Simulation summary

compound  space group  method  net magnetic moment μ [μB/atom]
PdTiS2  P21/m  r²SCAN+rVV10  0.00